DFT results

1. CoAl3 (P-3m1), neutral Al vacancy (12-fold site), 36-atom cell: HSE06 (remark: doubtful: the run may have ended in a false, metastable or unconverged electronic or spin state) DOS within ~0.4 eV of E_F 0.328 states/eV per atom, spin polarization near the Fermi level -14.00 %, total spin magnetic moment of the cell 10.48 μB, highest spin moment of any atom 1.609 μB
2. Mn2CuGe (P4/mmm), neutral Ge vacancy, 32-atom cell: r2SCAN DOS within ~0.4 eV of E_F 0.681 states/eV per atom, spin polarization near the Fermi level -38.90 %, highest spin moment of any atom 3.784 μB
3. MgAg8In2 (C2/m): r2SCAN DOS within ~0.4 eV of E_F 0.269 states/eV per atom
4. A15 Nb3Pt (Pm-3n): MS-PBEl DOS within ~0.4 eV of E_F 1.085 states/eV per atom
5. Y2V2O7 (Fd-3m): r2SCAN DOS within ~0.4 eV of E_F 0.229 states/eV per atom, spin polarization near the Fermi level 99.96 %, highest spin moment of any atom 0.898 μB
6. BaSr2InO (P4/mmm), neutral Sr vacancy, 30-atom cell: BLYP DOS within ~0.4 eV of E_F 0.695 states/eV per atom
7. TiPt8 (I4/mmm), substitutional Ge on the Pt site (next to 11 Pt and 1 Ti), 4.17% Ge: PBEsol DOS within ~0.4 eV of E_F 0.716 states/eV per atom
8. ScZrRuGa (P4mm), substitutional Ti on the Sc site, 1 in 8: r2SCAN DOS within ~0.4 eV of E_F 0.406 states/eV per atom
9. Y3PdAg2 (P4/mmm), Ni substituting for Pd, 1 in 4: r2SCAN DOS within ~0.4 eV of E_F 0.693 states/eV per atom
10. Ti2NbZn (I4/mmm): WC DOS within ~0.4 eV of E_F 1.051 states/eV per atom
11. Sc4InSe6 (P21/m): PBEsol DOS within ~0.4 eV of E_F 0.341 states/eV per atom
12. ZrNb2Al4 (I4/mmm): LDA DOS within ~0.4 eV of E_F 0.461 states/eV per atom
13. Pd2Cu (I4/mmm), Zn substituting for Cu, 1 in 9: r2SCAN (remark: doubtful) DOS within ~0.4 eV of E_F 0.963 states/eV per atom
14. VTa3NbC5 (R3m), substitutional Mo on the Ta site (site 3 of 3), 11.1% Mo: r²SCAN-L DOS within ~0.4 eV of E_F 0.416 states/eV per atom
15. Ti3ZnN (P63/mmc), neutral Ti vacancy, 30-atom cell: HSE06 DOS within ~0.4 eV of E_F 0.392 states/eV per atom
16. Pu2O2ICl (P4mm): PBEsol+U (remark: doubtful) DOS within ~0.4 eV of E_F 0.438 states/eV per atom, spin polarization near the Fermi level 100 %
17. D022 VAl3 (I4/mmm), substitutional Ga on the Al site (site 1 of 2), 1 in 27: PBEsol DOS within ~0.4 eV of E_F 0.294 states/eV per atom
18. La2Pd2Bi (P4/mbm), neutral Bi vacancy, 30-atom cell: LDA DOS within ~0.4 eV of E_F 0.633 states/eV per atom
19. Mg2YSi2 (P2/m), substitutional As on the Si site, 1 in 12: PBEsol DOS within ~0.4 eV of E_F 0.351 states/eV per atom
20. BaIrIn2 (R3m), substitutional Zn on the In site (site 2 of 2), 1 in 16: PBEsol DOS within ~0.4 eV of E_F 0.562 states/eV per atom
21. TaNb5C3 (R3), neutral antisite Nb on the Ta sublattice, 36-atom cell: HSE06 (remark: doubtful: the average over energy may be far from the value at the Fermi level itself, and can even change the other way) DOS within ~0.4 eV of E_F 0.266 states/eV per atom
22. V2CS (R-3m), neutral S vacancy, 28-atom cell: r²SCAN+D3(BJ) DOS within ~0.4 eV of E_F 0.691 states/eV per atom
23. Ta2MoSe4Te2 (P3m1), substitutional Cl on the Te site (site 2 of 2), 1 in 8: r²SCAN+rVV10 (remark: doubtful: the cells may differ in a second way, such as a distortion that only some of them made, so their differences needn't come from the stated change) DOS within ~0.4 eV of E_F 0.519 states/eV per atom
24. BaCaRu3O10 (Cm): PBEsol DOS within ~0.4 eV of E_F 0.573 states/eV per atom, spin polarization near the Fermi level 2.26 %, highest spin moment of any atom 0.174 μB
25. CoPtPdNi (I-4m2), neutral antisite Ni on the Pt sublattice, 32-atom cell: v2-sregTM DOS within ~0.4 eV of E_F 1.056 states/eV per atom, spin polarization near the Fermi level -56.62 %, total spin magnetic moment of the cell 26.91 μB, highest spin moment of any atom 1.957 μB
26. Mg4IrNiIn2 (P-6m2), Cd substituting for Mg (next to 3 In, 3 Ir, 4 Mg and 1 Ni), 1 in 16: rMS-RPBEl DOS within ~0.4 eV of E_F 0.455 states/eV per atom
27. Ta5Ti3C8 (R3m): LDA DOS within ~0.4 eV of E_F 0.294 states/eV per atom
28. MoAl5 (R-3c): BLYP DOS within ~0.4 eV of E_F 0.261 states/eV per atom
29. Ba4SrGaAl5 (P-6m2): HSE06 DOS within ~0.4 eV of E_F 0.550 states/eV per atom
30. Hf5TiN6 (P2/m): HSE06 DOS within ~0.4 eV of E_F 0.281 states/eV per atom
31. Sr2MgPd3Ge4 (C222), substitutional La on the Sr site, 1 in 6: EV93 DOS within ~0.4 eV of E_F 0.476 states/eV per atom
32. Ca2InGaP2 (P4mm): MGGAC DOS within ~0.4 eV of E_F 0.231 states/eV per atom